Simulation summary

| Formula | Symmetry | System | Method | Remark | Result |
|---|---|---|---|---|---|
| 4H-carborundum | - | H interstitial paired with an O interstitial (H$_{\mathrm{i}}$–O$_{\mathrm{i}}$), net spin 1 μB at charge 0 and 0 μB at charge -1, in a metastable form at charge 0 | r2SCAN + one-dimensional multiphonon theory with HSE06 coupling | one charge is never the lowest (negative U); other routes probably dominate; such values missed their lab check badly, and real capture can be far faster | direct multiphonon capture cross-section at 300 K (electron capture at charge 0) 2e-21 cm² |
| β-Ga2O3 | C2/m | Li on Ga's site next to a vacancy of O, on the Ga site with 4 O neighbours at a mean 1.84 Å and the O site with 3 Ga neighbours at a mean 1.91 Å, net spin 1 μB at charge +1 and 0 μB at charge 0 | HISS + one-dimensional multiphonon theory with HSE06 coupling | other routes probably dominate; such values missed their lab check badly, and real capture can be far faster | direct multiphonon capture cross-section at 300 K (electron capture at charge +1) 5.5e-24 cm² |